{"compound": "(0001)-oriented β-Si3N4 with 6.0 NH2 and 6.0 NH surface species per nm²", "system": "band of the symmetric C-H stretch of CH3 bonded to N (mixed with the C-H stretch of CH2 bonded to C and N; one mode per cell) at the reacting site before the step N-Hf(NH2)(NEtMe)2* + NH3 → N-Hf(NH2)2(NEtMe)* + HNEtMe (earlier: Hf(NEtMe)4 binds at N-H and loses NEtMe as HNEtMe, then NH3 replaces the grafted group's NEtMe with NH2, releasing HNEtMe), 1.5 nm² cell", "method": "DFT-PBEsol", "remark": "not checked against measurements; rough, from few k-points", "per-cell infrared absorption intensity summed over x and y in the surface plane [km/mol]": 2.2}
{"compound": "α-cristobalite SiO2(101) with a single-silanol density of 4.9 nm⁻²", "system": "band of the Hf-Cl stretch of Cl bonded to Hf (mixed with the bend of OH bonded to C and Hf; one mode per cell) at the reacting site after the step O-HfCl3* + glycol → O-HfCl2(OCH2CH2OH)* + HCl (earlier: HfCl4 binds at O-H and loses Cl as HCl), 1.6 nm² cell", "method": "rev-vdW-DF2", "remark": "not checked against measurements; the product may have lower forms; less sure, as it couples to atoms that were held", "per-cell infrared absorption intensity for light polarized normal to the surface [km/mol]": 29}
{"compound": "Si(001)-2×1 surface without adsorbates", "system": "band of the twist of BH2 bonded to Si and Sn (mixed with the bend of SiH bonded to B, two Si and Sn; one mode per cell) at the reacting site after the step BH3(g) → BH2* + H* (at the two atoms of one dimer (bare Si and bare Sn)), 2.4 nm² cell", "method": "r2SCAN+rVV10", "remark": "not checked against measurements; the product may have lower forms", "per-cell infrared absorption intensity for light polarized normal to the surface [km/mol]": 0.0}
{"compound": "hydroxylated monoclinic HfO2(-111), with 2.3 terminal OH and 2.3 bridging OH per nm²", "system": "band of the antisymmetric Mo-F stretch of F bonded to Mo (one mode per cell) at the reacting site before the step O-MoF5* + H2O → O-MoF4(OH)* + HF (earlier: MoF6 binds at O-H and loses F as HF), 1.3 nm² cell", "method": "DFT-PBEsol", "remark": "not checked against measurements; other bonds also changed, which the equation doesn't show; rough, from few k-points", "per-cell infrared absorption intensity summed over x and y in the surface plane [km/mol]": 300}
{"compound": "InGaZnO4 (amorphous, surface OH: 6.9 nm⁻²)", "system": "band of the Si-O stretch of O bonded to Ga and Si (one mode per cell) at the reacting site after the step O-H* + Si(OEt)4 → O-Si(OEt)3* + EtOH, 1.2 nm² cell", "method": "r2SCAN+rVV10", "remark": "not checked against measurements; one small patch, and a learned potential made the glass; the product may have lower forms", "per-cell infrared absorption intensity for light polarized normal to the surface [km/mol]": 140}